Calculated properties

Q: What does r2SCAN meta-GGA give for the (010) surface of PbBiO2I in Cmcm?
A: The ionisation energy is 6.47 eV.

Task: estimate the linear response in PBEsol result for SnSbSe<sub>3</sub> in R3m.
Answer: λ<sub>e</sub>-ph 1.04

Task: estimate the HSE06 hybrid DFT result for BiCd2BF4 in I-42d.
Answer: theoretical E<sub>g</sub>^dir 1.82 eV, theoretical density 4.12 g cm⁻³ and energy relative to competing phases -2 meV atom⁻¹

Task: estimate the r2SCAN meta-GGA result for MgNb<sub>2</sub>N<sub>3</sub> in P6<sub>3</sub>/mcm.
Answer: elastic shear modulus 204 GPa and Young's modulus 492 GPa

Task: estimate the derived from AMSET without the carriers' screening of phonons (r2SCAN's bands fitted to HSE06's, with spin-orbit coupling), and from the phonons' Boltzmann equation (r2SCAN) result for scandium oxide (Sc<sub>2</sub>O<sub>3</sub>) in R-3c (temperature: 300).
Answer: dimensionless figure of merit at 900 K, optimised over electron concentration, with the phonon thermal conductivity scaled from 300 K 0.12

Q: What does r2SCAN meta-GGA give for Mn3Sb in I4/mmm?
A: The maximum local magnetic moment is 3.72 Bohr magnetons, the magnetisation μ<sub>0M</sub> is 0.00 T, the magnitude of the spin polarization at the Fermi level is 0.00 % and the energy by which FM order is favored over the best competing order is -84.6 meV per magnetic atom.

Q: What does r2SCAN meta-GGA give for Ca<sub>2</sub>AuBi in P2<sub>1</sub>/m?
A: The compression modulus is 44 GPa.

Q: What does r2SCAN meta-GGA give for La<sub>5</sub>Ir<sub>3</sub> in I-4?
A: The elastic shear modulus is 16 GPa and the Young's modulus is 44 GPa.